Calculated properties

Formula & Symmetry & System & Functional & Result \\
\hline
Sc2Ti3Ir & R-3m & - & r²SCAN & lowest optical-branch frequency at the BZ center (negative for an imaginary mode) 105.7 cm-1 \\
Ni$_{2}$Ga$_{2}$Al & P$\bar{3}$m1, trigonal & - & HSE & lowest optical-branch frequency at the BZ center (negative for an imaginary mode) 155.7 cm-1 \\
RaMgPH & P3m1, trigonal & ε$_{biax}$ = -0.5% in the (0001) plane & r2SCAN+D3(BJ) & lowest optical-branch frequency at the BZ center (negative for an imaginary mode) 125.0 cm-1; mean high-frequency relative permittivity 6.698; long-wavelength refractive index n$_{∞}$ averaged over polarisation directions 2.588; Δn (n$_{e}$ − n$_{o}$) -0.062 \\
ordered Ga$_{0.5}$Al$_{0.25}$In$_{0.25}$As$_{0.75}$Sb$_{0.25}$ & Cm, monoclinic & ε$_{biax}$ = +1% in the (100) plane & PET-OMat-S (machine-learned potential) & lowest optical-branch frequency at the BZ center (negative for an imaginary mode) 62.37 cm-1 \\